Calculated properties

Hf2ZrTaB4 (space group Pm), spin-orbit: if heavy by Ziman's formula (on r²SCAN's electron-phonon coupling, with PBEsol's spin-orbit correction) → rise of the phonon-limited resistivity with temperature at 300 K in r2SCAN, with any correction for spin-orbit coupling 0.438 % per K